DFT results

| compound | symmetry | system | theory | remark | result |
|---|---|---|---|---|---|
| Pb2SbBr | #123 | - | PBE | - | min. optical phonon freq. at Γ (imag. as negative) 18.58 cm⁻¹ |
| HfNb4C2N3 | #166 | - | PET-MAD-S 1.6 (machine-learned potential) | - | min. optical phonon freq. at Γ (imag. as negative) 84.14 cm⁻¹ |
| HfWO5 | #7 | - | PET-MAD-S 1.6 (machine-learned potential) | - | min. optical phonon freq. at Γ (imag. as negative) 29.64 cm⁻¹ |
| Zr2CN | #123 | ε_[001] = +3%, uniaxial | PBE | - | min. optical phonon freq. at Γ (imag. as negative) 202.2 cm⁻¹ |
| TiSnS4 | P-3m1 | - | r²SCAN+rVV10 | - | min. optical phonon freq. at Γ (imag. as negative) 30.22 cm⁻¹ |
| NbMo | #65 | (100)-plane biaxial strain: -1.5% | PET-OMat-S (machine-learned potential) | - | min. optical phonon freq. at Γ (imag. as negative) 189.3 cm⁻¹ |
| RbPb2PBr2 | #187 | - | PET-MAD-S 1.6 (machine-learned potential) | - | min. optical phonon freq. at Γ (imag. as negative) 31.08 cm⁻¹ |
| GeBiSb3S7 | #156 | - | rVV10 | - | min. optical phonon freq. at Γ (imag. as negative) -50.97 cm⁻¹ |
| rutile germanium dioxide | #136 | +6.75% shear, axes [100] and [001] | PBE | - | min. optical phonon freq. at Γ (imag. as negative) 149.3 cm⁻¹ |
| BaFeHfO4 | #107 | - | PET-OMat-S (machine-learned potential) | - | min. optical phonon freq. at Γ (imag. as negative) -92.11 cm⁻¹ |
| molybdenum disulfide | - | 2D sheet | r2SCAN | - | min. optical phonon freq. at Γ (imag. as negative) 283.6 cm⁻¹ |
| GaInAlN3 | #12 | - | PET-OMat-S+D3(BJ) (machine-learned potential) | - | min. optical phonon freq. at Γ (imag. as negative) 108.7 cm⁻¹ |
| Cu2NiAl | Fm-3m | - | SevenNet-l3i5 (machine-learned potential) | - | min. optical phonon freq. at Γ (imag. as negative) 169.2 cm⁻¹ |
| BST50 | #99 | - | PBE | - | min. optical phonon freq. at Γ (imag. as negative) -97.30 cm⁻¹ |
| Be12Zr | #139 | - | PET-OMAD-S (machine-learned potential) | - | min. optical phonon freq. at Γ (imag. as negative) 273.9 cm⁻¹ |
| ScAlN2O8 | #5 | - | SevenNet-l3i5 (machine-learned potential) | - | min. optical phonon freq. at Γ (imag. as negative) 107.0 cm⁻¹ |
| Mg2Sb3AsO12 | #35 | - | PBEsol | - | min. optical phonon freq. at Γ (imag. as negative) 107.6 cm⁻¹ |
| ZnPbSTe | #160 | - | LDA | doubtful: it relaxed to a cell whose proportions differ from the given one's by over 8% | min. optical phonon freq. at Γ (imag. as negative) 70.33 cm⁻¹ |
| Al4P2AsSb | #111 | - | LDA | - | min. optical phonon freq. at Γ (imag. as negative) 87.05 cm⁻¹ |
| Cu3AsS3 | #161 | - | PET-MAD-S 1.6 (machine-learned potential) | - | min. optical phonon freq. at Γ (imag. as negative) 31.09 cm⁻¹ |
| In6P5As | C222 | - | GFN1-xTB (tight binding) | - | min. optical phonon freq. at Γ (imag. as negative) 44.51 cm⁻¹ |
| tin monoxide | #31 | ε_[001] = -1%, uniaxial | PBEsol+D3(BJ) | doubtful: it relaxed to a cell whose proportions differ from the given one's by over 8% | min. optical phonon freq. at Γ (imag. as negative) 81.42 cm⁻¹ |
| Al3PAs2 | #44 | ε = -1.5% along [010], all other strain components zero | PBEsol | - | min. optical phonon freq. at Γ (imag. as negative) 89.97 cm⁻¹; orientationally averaged electronic relative permittivity ε_r,∞ 9.072; static refractive index n(0) averaged over directions 3.012 |
| ScAl3O6 | #146 | ε_[0001] = +3.6%, uniaxial | rigid-ion Morse (force field) | - | min. optical phonon freq. at Γ (imag. as negative) 210.6 cm⁻¹ |
| Nb2SSe3 | P3m1 | - | GFN1-xTB (tight binding) | - | min. optical phonon freq. at Γ (imag. as negative) -37.85 cm⁻¹ |
| BC2N | #25 | (100)-plane biaxial strain: -1.5% | SevenNet-0+D3(BJ) (machine-learned potential) | - | min. optical phonon freq. at Γ (imag. as negative) 643.7 cm⁻¹ |
| MoTe4Br | - | 2D sheet | PBEsol | - | min. optical phonon freq. at Γ (imag. as negative) 11.59 cm⁻¹ |
| arsenic triselenide | #12 | (100)-plane biaxial strain: +1% | PBE+D3(BJ) | - | min. optical phonon freq. at Γ (imag. as negative) 51.02 cm⁻¹ |
| rock salt silver bromide | - | (111)-plane biaxial strain: -0.5% | r2SCAN | - | min. optical phonon freq. at Γ (imag. as negative) 82.61 cm⁻¹ |
| OsAl2 | #139 | (001)-plane biaxial strain: +0.8% | PET-OMAD-S (machine-learned potential) | - | min. optical phonon freq. at Γ (imag. as negative) 242.9 cm⁻¹ |
| ordered HgSe0.5Te0.5 | #115 | constrained to the Cd2SeTe lattice | LDA | - | min. optical phonon freq. at Γ (imag. as negative) 13.05 cm⁻¹ |
| BaAg5 | #191 | constrained to the BaSn5 lattice | MACE-MPA-0 (machine-learned potential) | - | min. optical phonon freq. at Γ (imag. as negative) -50.30 cm⁻¹ |